At the PBE level, ScGa2AlO6 (space group R3) (+3.6% shear strain between [11-20] and [1-100]) shows a CBM effective mass of 0.37 m0.
At the PBEsol level, Li₂TiMoO₆ (space group R3) (remark: doubtful) shows a CBM effective mass of 2.42 m0.